Calculated properties

| compound | case | method | remark | result |
|---|---|---|---|---|
| K-doped perovskite SrHfO3 with 1 V_O (2 K_Sr per 8 f.u.) | most stable configuration found, stress-free, Pm symmetry, pseudocubic setting (a ≤ b ≤ c) | LDA | not checked against measurements; includes local shifts around the defects | site-averaged Hf polar displacement δ_a 0.012 Å; average polar displacement of Hf along b 0.000 Å; mean Hf polar displacement ⟨u_c⟩ 0.008 Å; point-charge polarization with formal ionic charges 2.8 μC cm⁻² |
| SrHfO3 perovskite with combined Bi_Sr and K_Sr substitution (1 and 1 per 8 f.u.) | most stable configuration found, stress-free, Pm symmetry, pseudocubic setting (a ≤ b ≤ c) | PBEsol | not checked against measurements; includes local shifts around the defects | site-averaged Hf polar displacement δ_a 0.000 Å; average polar displacement of Hf along b 0.006 Å; mean Hf polar displacement ⟨u_c⟩ 0.022 Å |
| RP-phase Ca5Hf4O13 | Cmc21, zero stress, ideal RP cell axes, a ≤ b | LDA | not checked against measurements | site-averaged Hf polar displacement δ_a 0.020 Å; average polar displacement of Hf along b 0.020 Å; mean Hf polar displacement ⟨u_c⟩ 0.000 Å; point-charge polarization with formal ionic charges 8.3 μC cm⁻² |